Calculations on a metal with a share of the trapped electrons at an O vacancy holding one H (charge -1; with two electrons trapped on metals) in a-InGaZnO4 with HSE06 on r2SCAN geometries (remark: such values missed their lab check, which had only other elements; a learned potential made the glass; some sites may ionize in a larger cell; some sites aren't minima in HSE06; some sites include a lasting rearrangement of the glass; most sites are probably less stable than at charge +1) yield a mean magnitude of the ¹¹⁵In quadrupolar coupling constant C_Q over 36 sites where that atom is In of 303 MHz, an unsigned quadrupolar coupling C_Q of the ¹¹⁵In nucleus, lowest value among 36 sites where the species is In of 84 MHz, an unsigned quadrupolar coupling C_Q of the ¹¹⁵In nucleus, greatest value among 36 sites where the species is In of 548 MHz, a SD (1σ) of abs(C_Q) for ¹¹⁵In over 36 In sites of 104 MHz, a mean absolute nuclear quadrupole coupling constant C_Q of indium-115 across the 11 sites with 3 bonded oxygen neighbours of 358 MHz and a mean absolute nuclear quadrupole coupling constant C_Q of indium-115 across the 16 sites with 4 bonded oxygen neighbours of 276 MHz.